First-principles data

Calculations on titanium platinum phosphide (TiPtP) (space group P6̄2m) with r2SCAN yield a wavelength of the reflectance dip of 390 nm and a reflectance at the dip of 43 %.
With r2SCAN, we obtain for the Rh-Ir-Zn compound Rh₄IrZn₅ (space group P4/mmm) a wavelength of the reflectance dip of 600 nm and a reflectance at the dip of 41 %.
With r2SCAN, we obtain for potassium ruthenium phosphide (KRu₂P₂) (space group I4/mmm) a wavelength of the reflectance dip of 670 nm and a reflectance at the dip of 28 %.
Calculations on the Zr-Bi compound Zr₅Bi (space group P6̄2m) with r2SCAN yield a wavelength of the reflectance dip of 400 nm and a reflectance at the dip of 54 %.
Calculations on titanium tin sulfide (Ti₆Sn₂S) (space group P6̄2m) with r2SCAN yield a wavelength of the reflectance dip of 520 nm and a reflectance at the dip of 48 %.
Calculations on La₂Bi₂TeSe (space group P4mm) with r2SCAN+rVV10 yield a wavelength of the reflectance dip of 640 nm and a reflectance at the dip of 28 %.
Calculations on Y6CTe5 (space group C2/m) with r2SCAN+rVV10 yield a wavelength of the reflectance dip of 580 nm and a reflectance at the dip of 19 %.
Calculations on cesium thallium copper chloride (Cs₂TlCu₂Cl₆) (space group C2/m) with r2SCAN+U+rVV10 yield a wavelength of the reflectance dip of 550 nm and a reflectance at the dip of 5 %.
Calculations on zirconium rhenium silicide (ZrReSi) (space group P6̄2m) with r2SCAN yield a wavelength of the reflectance dip of 430 nm and a reflectance at the dip of 50 %.
With r2SCAN, we obtain for RhNb3Te6 (space group P6322) a wavelength of the reflectance dip of 570 nm and a reflectance at the dip of 39 %.
With r2SCAN, we obtain for Pd₄GeSe₈ (space group R3̄m) a wavelength of the reflectance dip of 440 nm and a reflectance at the dip of 47 %.
With r2SCAN, we obtain for Pt2CuIn4 (space group R-3m) a wavelength of the reflectance dip of 440 nm and a reflectance at the dip of 51 %.